According to HISS, Al4 Ir2 Rh1 Ti1 (11-20) [No. 166] (t_film = 4.3 Å) (remark: not the ground state; doubtful) has a density of states within about 0.2 eV of the Fermi level of 0.384 states/eV per atom.

At the GGA-PBEsol level, Fe2 Mn1 Ni3 (110) [No. 38] (t_film = 6.1 Å) shows a density of states within about 0.2 eV of the Fermi level of 1.121 states/eV per atom, a spin polarisation near the Fermi level of -37.58 % and a largest spin moment on one atom of 3.541 μB.

According to mBEEF, Hf1 N1 Zr1 [No. 156] has a density of states within about 0.2 eV of the Fermi level of 0.818 states/eV per atom and a mean Fermi velocity of 2.952 10⁵ m/s.

According to optPBE-vdW, Ca1 Ga2 Ni1 (001) [No. 63] (t_film = 6.9 Å) (remark: doubtful) has a density of states within about 0.2 eV of the Fermi level of 0.523 states/eV per atom.

At the HSE level, the (001) surface of Ir2In5 [C2/c] (7.6 Å film) shows a density of states within about 0.2 eV of the Fermi level of 0.355 states/eV per atom.

At the r²SCAN level, Mo1 Rh3 Zn2 [No. 123] shows a density of states within about 0.2 eV of the Fermi level of 0.588 states/eV per atom.

According to AM05, the (101) surface of BaLa2Zn3 [P4/mmm] (14.3 Å film) has a density of states within about 0.2 eV of the Fermi level of 0.949 states/eV per atom.

According to GGA-PBEsol, the (110) surface of Ta3MnRu2 [P4/mmm] (8.6 Å film) has a density of states within about 0.2 eV of the Fermi level of 0.854 states/eV per atom.

According to r²SCAN, Fe1 Ir2 [No. 12] (remark: not the ground state) has a density of states within about 0.2 eV of the Fermi level of 0.907 states/eV per atom, a spin polarisation near the Fermi level of 7.65 % and a largest spin moment on one atom of 3.174 μB.

According to HSE, Ag3 Au1 La3 (100) [No. 44] (t_film = 5.6 Å) has a density of states within about 0.2 eV of the Fermi level of 0.604 states/eV per atom.

According to HISS, a (010) thin film of Ni2 Sn1 Y2 (around 11 Å in thickness) has a density of states within about 0.2 eV of the Fermi level of 0.460 states/eV per atom.

According to r²SCAN+rVV10, the (101) surface of Ta5Fe [P4/mmm] (12.1 Å film) has a density of states within about 0.2 eV of the Fermi level of 0.901 states/eV per atom, a spin polarisation near the Fermi level of -2.75 % and a largest spin moment on one atom of 1.837 μB.

At the GGA-PBEsol level, Mo1 Pt5 V4 (110) [No. 123] (t_film = 7.6 Å) shows a density of states within about 0.2 eV of the Fermi level of 1.178 states/eV per atom.

According to HSE, Cd1 F6 K2 Na1 (100) [No. 87] (t_film = 12.0 Å) (remark: doubtful: the average over energy may be far from the value at the Fermi level itself, and can even change the other way) has a density of states within about 0.2 eV of the Fermi level of 0.819 states/eV per atom.

At the SCAN+rVV10 level, Ca1 Ge1 Rh1 Si2 (100) [No. 107] (t_film = 4.2 Å) (remark: doubtful) shows a density of states within about 0.2 eV of the Fermi level of 0.498 states/eV per atom.

At the HSE level, Co2 Ni1 W1 [No. 139] shows a density of states within about 0.2 eV of the Fermi level of 0.525 states/eV per atom and a mean Fermi velocity of 4.591 10⁵ m/s.